First-principles data

CeNi(PO4)2 (space group P-3m1) | r2SCAN+U | convex hull distance ΔE_hull: 50 meV/atom | D_calc: 4.40 g/cm³
Sc2Cu3Zn (space group P63/mmc) | DFT-r2SCAN | ε′(633 nm): -4.8 | imaginary part of the relative permittivity at 633 nm: 15
ZrNi2Sn2 (space group P4/nmm) | DFT-r2SCAN | N_4d(E_F) of Zr in states/(eV·Zr atom): 0.77 | N_3d(E_F) of Ni in states/(eV·Ni atom): 0.37 | N_5s(E_F) of Sn in states/(eV·Sn atom): 0.018 | N_5p(E_F) of Sn in states/(eV·Sn atom): 0.19
Rb2CdCl3F (space group Immm) | DFT-HSE06 | theoretical bandgap energy: 5.0 eV
Hf3Co2Zn3 (space group P-62m) | DFT-r2SCAN | ε′(633 nm): 0.25 | imaginary part of the relative permittivity at 633 nm: 21
La3ZrIn12 (space group P4/mmm) | DFT-r2SCAN | heat of formation: -0.5 eV atom⁻¹
C26H28CoN4O12 (space group P-1) | r2SCAN+rVV10 | bulk modulus (K): 15.1 GPa
PtAuSe4 (space group C2/m) | r2SCAN+rVV10 | bare Drude plasma energy: 4.87 eV | minimum unscreened plasma energy over polarizations: 2.55 eV | energy of the lowest plasmon mode: 20.85 eV | localized surface plasmon resonance quality factor −ε_1/ε_2 at 633 nm: 0.33 | solar absorptance of an opaque sample: 33 % | visible light transmittance of a 10 nm film: 21 %
Ti3V2W(PO4)6 (space group R3) | r2SCAN+U | VBM offset between the two spin channels: 0.18 eV | E_CBM(opposite spin) − E_CBM: 0.06 eV
Na3HfF7 (space group Cm) | DFT-r2SCAN | convex hull distance ΔE_hull: 15 meV/atom | atomisation energy per atom: 4.96 eV atom⁻¹ | D_calc: 4.22 g/cm³ | E_form (SOC): -3.529 eV atom⁻¹
NiIrO4 (space group P2/c) | r2SCAN+U | EFG V_zz (Ni): -0.53 ×10²¹ V/m² | electric field gradient asymmetry η at the nickel nucleus: 0.28 | magnitude of C_Q(Ni): 2.06 MHz | highest nuclear quadrupole resonance frequency of nickel: 1.04 MHz
anti-Ruddlesden–Popper Ca4As2O (space group I4/mmm) | GW (G₀W₀@r2SCAN) | theoretical bandgap energy: 2.6 eV